According to harmonic transition-state theory on r²SCAN+rVV10//rev-vdW-DF2, the reaction Hf(CH3OH)(MeCp)2N* → Hf(MeCp)2N* + CH3OH* on Hf/N-terminated HfN(100) (remark: the same calculation in rev-vdW-DF2 missed its lab check on barriers; an adsorbate's ring lies on the surface, and has nearly left its metal) has a log10 of the reverse reaction rate per site in s⁻¹ at unit coverages and 300 °C of 6.0. According to r²SCAN+rVV10, the etch step (*N)3SiF + HF(g) + NH3(g) → (*N)2SiF2 + *NH + NH3(g) (HF breaking the Si-N back bond, with NH3 as the proton's relay) on amorphous Si3N4 surface with 4.3 F/nm² and 4.3 NH/nm² (cleavage of the 1.80 Å bond of the Si initially coordinated by F at 1.58 Å and N at 1.73, 1.77 and 1.80 Å, cell area 1.16 nm²) (remark: this method missed its lab check on barriers; a barrierless path may exist; a higher saddle may lie on the way; a lower path may exist; its edge-sharing tetrahedra may be unusually reactive; one patch of a glass that a learned potential made; one site of one small amorphous model; the saddle covers only a later part of the step; the surface is metastable, as it has a lower form) has a reaction barrier relative to the initial structure of the pathway of 2.71 eV and a transition state energy ETS referenced to the free reactants of 0.68 eV. At the r²SCAN-D4//ωB97X-D3(BJ) level, the gas-phase dissociative electron attachment e⁻ + LaH(OiPr)2 → LaH(OiPr)⁻ + OiPr (remark: not checked against measurements) shows a minimum energy thermochemically required for the reaction at 0 K of 4.13 eV. According to RPBE on r²SCAN geometries, one impact of a neutral 25 eV H atom on amorphous InGaZnO4 with no surface termination (0° incidence, aim 0.1 Å from the highest In atom, line of flight 1.69 Å from O at 0 Å and 0.10 Å from In at −1.2 Å relative to the top, T_slab = 0 K, at F_max on the projectile) (remark: not checked against measurements; the pseudopotentials make the closest collision's repulsion too high; one trajectory, not a mean; a learned potential made the glass) has a PE vs. resting slab + distant projectile of 24.79 eV. According to G0W0@ωB97X-D3(BJ)//ωB97X-D3(BJ), gaseous BaCl2 (name: barium dichloride) (remark: not checked against measurements) has an electron binding energy of occupied level 2, numbered downward from the highest with degenerate levels taken together of 10.5 eV, an electron binding energy of occupied level 3, numbered downward from the highest with degenerate levels taken together of 11.0 eV and an electron binding energy of occupied level 4, numbered downward from the highest with degenerate levels taken together of 22.5 eV. According to DFT-r2SCAN, an In atom (neighbours O at 2.10, 2.12, 2.19, 2.22, 2.22 and 2.29 Å; nearest metal Zn at 2.97 Å; 5.39 Å from the defect) at an O vacancy holding one H (charge 0; as H on metal; the missing O was bonded to 1 In and 2 Zn; nearest metals Zn at 1.9 Å, In at 2.2 Å, Zn at 2.2 Å, In at 2.8 Å and Zn at 3.1 Å) in amorphous In-Ga-Zn oxide (In:Ga:Zn = 2:1:3) (remark: a learned potential made the glass; it may ionize in a larger cell; this form is never the stable one in HSE06) has an atomic s spin population ρs in the PAW sphere of 0.003 electrons, a p contribution to the atom's net spin in its projector augmented-wave (PAW) sphere of 0.002 electrons and a nd↑ − nd↓ in the atom's PAW sphere of 0.001 electrons. At the r²SCAN + T-matrix and Boltzmann transport level, an yttrium dopant on a boron site in zinc-blende boron monophosphide in F-43m (charge state +2, off-center Y, free-carrier scattering neglected) (remark: this method missed its lab check on dopants that give free carriers; rough, as its electronic state depends on the k-points; rough, as an atom is too loosely held to be harmonic; sensitive to a small gap between the defect's levels; its structure depends on the supercell's size) shows a lattice thermal conductivity at room temperature for a defect concentration of 1 × 10¹⁷ cm⁻³ of 465 W m⁻¹ K⁻¹, a lattice thermal conductivity (LTC) with 1 × 10^18 defects/cm^3 at room temperature of 422 W m⁻¹ K⁻¹, a phononic thermal conductivity at room temperature with 1 × 10¹⁹ defects per cubic centimetre of 280 W m⁻¹ K⁻¹ and a 300 K lattice thermal conductivity at a defect density of 1E20 cm-3 of 96.1 W m⁻¹ K⁻¹. At the rev-vdW-DF2//r²SCAN+rVV10 level, WCl5/aminated m-HfO2(001) (3.8 μ-NH2 and 3.8 μ-OH per nm²) (molecularly adsorbed at 0.95 per nm²) (remark: not checked against measurements; partly dissociated, with a bond stretched by over 18%; the surface is metastable, as it has a lower form) shows a binding energy to the surface (negative if bound) of -1.64 eV. According to ωB97X-D3(BJ), the initial complex formed between RhCl3F3 and HCl in the gas phase before protolytic cleavage to RhCl4F2 and HF (spin quartet) has a rhodium–fluorine distance for the bond that the reaction cleaves of 2.09 Å, a Mayer bond order (MBO) of the Rh–F bond cleaved during the reaction of 0.33, a hydrogen–chlorine distance for the bond that the reaction cleaves of 1.77 Å, a Mayer bond order (MBO) of the H–Cl bond cleaved during the reaction of 0.30, a d(Rh–Cl) for the bond formed by the reaction of 3.71 Å and a MBO of the Rh–Cl bond that forms in the reaction of 0.04. At the r²SCAN+rVV10 level, one CH4 molecule in amorphous-phase As2Se3 (lowest-energy solute site in one amorphous cell, centred 2.97 Å from the nearest atom of the solute-free host, minimum solute–host separation r(H–Se) = 2.78 Å) (remark: not checked against measurements; a learned potential made the glass) shows a dissolution energy (referenced to the free gas, negative if favorable) of -0.12 eV and a zero-point energy (ZPE) contribution to the energy of solution of 0.05 eV. At the DFT-r2SCAN level, Ag on Al's site in Mo3Al in Pm-3n (rich limits set by the pure elements or spontaneous vacancies, ignoring other compounds) (remark: not checked against measurements) shows an Ag impurity formation energy in the Mo-rich limit, referenced to bulk Ag of 1.60 eV and an Ag impurity formation energy in the Al-rich limit, referenced to bulk Ag of 2.63 eV. According to r²SCAN with a full core hole, an O atom (neighbours In at 2.09 Å (which has 4 O), In at 2.14 Å (5 O), In at 2.19 Å (5 O), In at 2.29 Å (6 O); 2.28 Å from the defect) at an O vacancy (charge +2; the missing O was bonded to 4 In; nearest metals In at 2.2 Å, In at 2.4 Å, In at 2.5 Å, In at 2.7 Å and In at 3.6 Å) in amorphous In-Ga-Zn oxide (In:Ga:Zn = 4:1:1) (remark: such values missed their lab check; a learned potential made the glass) has an O K-edge XAS onset shift vs. the same atom in the defect-free structure of -0.01 eV and a shift of the intensity-weighted mean energy of the O K-edge absorption vs. the same atom with the defect absent of -0.04 eV. According to DD-r²SCAN, a zirconium dopant on a gallium site in cubic gallium monoarsenide (net magnetization 0 μB (q = +1), 1 μB (q = 0)) (remark: such values missed their lab check) has a reorganization energy in charge state +1, from the optimized geometry of charge state 0 of 0.09 eV, a HR factor, q = +1, starting at the q = 0 geometry of 4.2, an accepting-mode phonon energy ħΩ for charge state +1, along the +1/0 configuration coordinate of 19 meV, a reorganization energy in charge state 0, from the optimized geometry of charge state +1 of 0.09 eV, a HR factor, q = 0, starting at the q = +1 geometry of 4.1 and an accepting-mode phonon energy ħΩ for charge state 0, along the +1/0 configuration coordinate of 19 meV. According to harmonic transition-state theory on RPBE//rev-vdW-DF2, the reaction Ni(Me-amd)2* → Ni(CH3NC(CH3)NCH2)(Me-amd)* + H* on Ni/Si-terminated NiSi(111) precovered with 2.6 Si per nm² (1.54 nm² cell, Me-amd: N,N'-dimethylacetamidinate) (remark: the surface itself rearranges; the saddle has no imaginary mode on a rigid slab; DFT didn't follow the whole path; may be too fast, as any rise to the separated fragments isn't counted) has a 200 °C forward rate constant, log10(k/s⁻¹) of -12.2, a 300 °C forward rate constant, log10(k/s⁻¹) of -7.8 and a 400 °C forward rate constant, log10(k/s⁻¹) of -4.6. At the DFT-r2SCAN level, the hydrogen-vacancy pair (H_i–v_Si) in 4H-carborundum (global-minimum configuration found for each charge state) (remark: not checked against measurements) shows a defect relaxation volume for q = 0 of 3.8 Å³, a formation energy sensitivity to equibiaxial tensile strain in the (001) plane for the defect with charge 0, ∂E_form/∂ε of -78 meV/%, a dE_f/dε for uniaxial stress ∥ [100] (ε > 0 in tension, q = 0, min. over orientations) of -48 meV/% and a strain derivative of the defect formation energy for uniaxial stress along [100] (tensile strain positive), charge state 0, maximum over defect orientations of -23 meV/%. According to r²SCAN+rVV10 on r²SCAN geometries, an extra Ir atom in densified amorphous SiO2 (charge 0, mean over cells) (remark: not checked against measurements; the glass is a bond-switching model) has an activation barrier for moving 10 Å from the ground-state site of 2.04 eV.